Simulation summary

beta-gallium oxide (C2/m), Ta_Ga defect, lowest formation energy configuration for each q by DFT-HSE06 (remark: not checked against measurements) → hydrostatic strain-induced shift in formation energy for charge state q = +2 at ΔV/V = -1.5%, with E_F at the valence band maximum 107 meV, hydrostatic strain-induced shift in formation energy for charge state q = +2 at ΔV/V = +1.5%, with E_F at the valence band maximum -105 meV, change in defect formation energy at -2% biaxial strain in the (001) plane for charge state +2, with the Fermi level at the VBM 156 meV, change in defect formation energy at +2% biaxial strain in the (001) plane for charge state +2, with the Fermi level at the VBM 28 meV, change in defect formation energy at -1% strain under uniaxial stress along [100], charge state +2, Fermi level at the VBM -4 meV, change in defect formation energy at +1% strain under uniaxial stress along [100], charge state +2, Fermi level at the VBM 8 meV
amorphous Al2O3 with 7.2 OH groups/nm², surface O atom (bonded to 3 Al, and to Hf of the adsorbate; 1.7 Å below the adsorbate-free surface's top heavy atom) beside intact adsorbed HfI4, θ = 0.90 nm⁻² by r2SCAN+rVV10 (remark: one small patch, and a learned potential made the glass; the surface is metastable, as it has a lower form; a bond of the surface opens) → min. O-Al bond distance 1.86 angstrom, longest O-Al bond distance 2.01 angstrom, surface–adsorbate O–Hf bond length 2.32 angstrom